(100) surface of β-ZrF$_4$ with one ZrF$_4$ unit added, ligand transfer F* + AlCl(CH3)2 → Cl* + AlF(CH3)2, which hands Cl to the added Zr atom (originally bonded to 6 F; already with 2 Cl in place of as many F), surface area of 1.54 nm² per cell | r2SCAN+rVV10 | Cl-Zr distance at the transition state (a bond that the reaction forms): 2.40 Å | Al-F distance at the transition state (a bond that the reaction forms): 2.74 Å | Al-Cl distance at the transition state (a bond that the reaction breaks): 3.13 Å | F-Zr distance at the transition state (a bond that the reaction breaks): 2.32 Å | lower bound on the transition state's imaginary frequency: 67 cm-1